Calculated properties

| Compound | Case | Method | Remark | Interatomic distance between the reacting hydrogen and chlorine atoms at the transition state [Å] | Interatomic distance between the reacting hafnium and oxygen atoms at the transition state [Å] | r_TS(O–H), shortest of 3 reacting contacts [Å] | TS O–H distance (reacting, longest of 3) [Å] | Interatomic distance between the reacting hafnium and chlorine atoms at the transition state [Å] |
|---|---|---|---|---|---|---|---|---|
| a-SiO2 (4.1 OH/nm²) | reaction O-H* + HfCl4 → O-HfCl3* + HCl at a full inhibitor layer of benzotriazole (bound by benzotriazole + OH* → C6H4N3* + H2O; 2.1 per nm²), 1.45 nm² surface unit cell | r2SCAN+rVV10 | one patch of a glass that a learned potential made; the slab has a lower form | 1.50 | 2.03 | 1.02 | 1.52 | 2.62 |